EuPdCdCu (F-43m)
functional: rSCAN
mean Fermi velocity: 2.704 10⁵ m/s
largest spin moment on one atom: 6.419 μB

HfTiSi2 (Cmmm), at 5 GPa
functional: DFT (PBEsol)
remark: doubtful
mean Fermi velocity: 4.344 10⁵ m/s

NiCu (P-6m2)
functional: DFT (r2SCAN)
mean Fermi velocity: 3.919 10⁵ m/s

MgGePBi (R3m), -1.6% uniaxial strain along [1-100]
functional: PBE+D3(BJ)
mean Fermi velocity: 7.743 10⁵ m/s

CdIn2 (Fm-3m)
functional: BLYP+SOC
remark: doubtful
mean Fermi velocity: 11.36 10⁵ m/s

Heusler FeCo2In (Fm-3m), +2% uniaxial strain along [111], other dimensions held
functional: DFT (PBEsol)
mean Fermi velocity: 5.394 10⁵ m/s
largest spin moment on one atom: 2.808 μB
energy relative to the unstrained cell: 4.471 meV/atom
uniaxial stress, positive in tension: 5.570 GPa

Pd3Cu (Cmmm), on the lattice of Ni3Cu
functional: WC
remark: doubtful
mean Fermi velocity: 4.601 10⁵ m/s

hcp Zr
functional: DFT (PBEsol)
remark: doubtful
mean Fermi velocity: 3.084 10⁵ m/s